Simulation summary

According to LDA, a neutral vacancy on the Te sublattice (V_Te) (site 3 of 3) in ordered Cd0.875Zn0.125Se0.625Te0.375 (#156) (48 atoms per supercell, pure elements as reference) (remark: doubtful: it includes the strain energy of another functional's geometry) has an E_form of 2.6 eV.

At the r2SCAN level, a Zn dopant on an Al site (Zn_Al) (site 2 of 2) in ordered Ga0.6Al0.4P0.4As0.6 (#8) (1 of 6 replaced) shows a unit-cell parameter a of 13.11 Å, a cell length b of 3.931 Å, a cell parameter along the c axis of 9.670 Å, an average of the 4 shortest interatomic distances from the doping site of 2.414 Å and a lattice volume change on a per-atom basis of -0.261 %.

At the HSE06 level, the (010) surface of Al2 As4 Ba2 Sr1 (#12) (film thickness 8.3 Å) shows an E_vac − E_VBM of 3.4 eV.

According to r2SCAN, the (100) surface of As1 In3 S1 Se2 (#31) (film thickness 10.3 Å) has an E_vac − E_CBM of 4.3 eV.

At the HSE06 level, the (100) surface of Ir1 V9 (#12) (film thickness 12.0 Å) shows a calculated VBM–CBM gap of 0.0 eV.

At the MACE-MPA-0 (machine-learned potential) level, Hf6 N1 Zr2 (#225) shows a B_0 of 112 GPa.

According to HISS, the (101) surface of Ga2 Ti1 Zr2 (#127) (film thickness 11.6 Å) has a calculated VBM–CBM gap of 0.0 eV.

According to r2SCAN+SOC, the (001) surface of Pd4 W1 (#87) (film thickness 9.6 Å) has a work function φ of 4.9 eV.

At the r2SCAN level, a Cd dopant on an Au site (Cd_Au) (11-fold site) in Ag7 Au4 (#187) (1 of 16 replaced) shows a unit-cell parameter a of 9.119 Å, a cell parameter along the c axis of 2.824 Å, an average of the 11 shortest interatomic distances from the doping site of 2.864 Å and a lattice volume change on a per-atom basis of 0.248 %.

According to PET-MAD-S 1.6 (machine-learned potential), As1 Fr1 Li2 (#59) has a V/N of 28 Å³ per atom.

According to r2SCAN+rVV10, Ge1 Ni2 Y1 (#194) has a formation energy per atom of -0.6 eV atom⁻¹.

According to TASK, the (001) surface of Cs1 Mo1 O3 (#11) (film thickness 14.2 Å) has an E_vac − E_CBM of 1.0 eV.

According to HSE06, a Pb dopant on a Sn site (Pb_Sn) (site 1 of 3) in ordered Sn0.3Ge0.6Si0.1 (#8) (1 of 9 replaced) has an energy of substitution of 0.6 eV.

According to PBEsol, a Te dopant on a P site (Te_P) (4-fold site) in Cu1 Ir4 P3 Y2 (#115) (1 of 12 replaced) has an energy of substitution of 1.7 eV.

According to r2SCAN+D3(BJ)-ATM, a 2D form of S8 Ta1 Zr3 (#166) (2L) has a work function φ of 5.3 eV.

At the HSE06 level, the (100) surface of ordered Si0.5Sn0.5 (#5) (d_slab = 13.2 Å, hydrogen termination) shows an E_vac − E_CBM of 3.3 eV.